| formula | space group | theory | K0 [GPa] |
|---|---|---|---|
| CuTa2Se4 | Pmn21 | r2SCAN meta-GGA | 80 |